First-principles data

crystal; space group; theory; computed band gap [eV]
Li6YLuAs4; No. 12; HSE; 0.65